With r²SCAN-D4/SMD//B3LYP-D4, we obtain for aqueous-phase rupture of the Si–O linkage in Si(OSiH₃)(OH)F-OSiH₃, a cluster mimicking SiO₂, by a pair of HF molecules (1 M pre-complexed etchant, +3 explicit H2O, associative route) (remark: this method missed its lab check) a G_rel of the reactant complex (RC) at 25 °C, with the infinitely separated reactants set to zero of 21.4 kJ/mol, a G(TS1) − G(separated reactants) for Si–F formation at 25 °C of 43.8 kJ/mol, a relative free energy ΔG of the adduct IM1 at 25 °C (separated reactants taken as zero) of 21.8 kJ/mol, a Gibbs free energy change from the isolated reactants to the second transition state (involving 3 H transfers) at 25 °C of 30.7 kJ/mol, a ΔG(separated reactants → adduct Int2) at 25 °C of 32.4 kJ/mol and a ΔG‡ for Si-O bond cleavage via TS3 measured from the separated reactants at 25 °C of 43.3 kJ/mol.